Simulation summary

product adduct in the gas-phase ligand-exchange reaction of In(CH₃)Cl₂ with Al(CH₃)₃ to give In(CH₃)₂Cl and Al(CH₃)₂Cl, singlet by ωB97X-D3(BJ) => indium–chlorine distance for the bond that the reaction cleaves 2.57 Å, Mayer bond index of the In-Cl bond that the reaction cleaves 0.43, aluminum–carbon distance for the bond that the reaction cleaves 4.19 Å, Mayer bond index of the Al-C bond that the reaction cleaves 0.00, indium–carbon distance for the bond that the reaction forms 2.12 Å, In-C MBO (bond formed on reaction) 1.09
initial complex of MoCl₅ with In(CH₃)₃ on the gas-phase ligand-exchange pathway to Mo(CH₃)Cl₄ + In(CH₃)₂Cl, doublet by ωB97X-D3(BJ) => indium–chlorine distance for the bond that the reaction forms 2.85 Å, In-Cl MBO (bond formed on reaction) 0.17
the gas-phase protolysis InCl2F + HCl → InCl3 + HF by ωB97X-D3(BJ) => length of the newly formed In–Cl bond in the first product 2.28 Å, MBO(In–Cl) for the new bond in the first product 1.06, Hirshfeld atomic charge of indium in product 1 0.67 e, length of the newly formed H–F bond in the second product 0.93 Å, Mayer bond order of the new H-F bond in the second product 0.97